monoclinic Pd$_2$Cl$_5$F$_3$ in Cm, -3.6% biaxial strain in the (001) plane | PBE0 | theoretical smallest direct gap 2.060 eV
3R-molybdenum disulfide in R3m, +2% uniaxial strain along [0001] | DSH | theoretical smallest direct gap 2.201 eV
Na2CaGeCl6 in R3, -2.25% biaxial strain in the (0001) plane, other dimensions held | DD-PBE0 | theoretical smallest direct gap 6.274 eV
HfPbO4 in Pmmm | DFT-r2SCAN | theoretical smallest direct gap 0.745 eV
monoclinic ordered In$_{0.25}$Ga$_{0.25}$Al$_{0.5}$Sb$_{0.75}$As$_{0.25}$ in Cm | DFT (LDA) | theoretical smallest direct gap 0.570 eV
orthorhombic BaMg$_2$O$_3$ in Immm, -2.25% biaxial strain in the (010) plane, other dimensions held | DFT-HSE06 | theoretical smallest direct gap 5.104 eV
tetragonal KHI$_2$ in I4/mcm, -1.5% biaxial strain in the (001) plane | DD-r2SCANH | theoretical smallest direct gap 6.008 eV
anatase (titanium dioxide), -0.8% biaxial strain in the (001) plane | DFT-HSE06 | theoretical smallest direct gap 3.976 eV; vs measured: unstrained TiO2 (anatase, I41/amd): smallest direct gap = 3.5 eV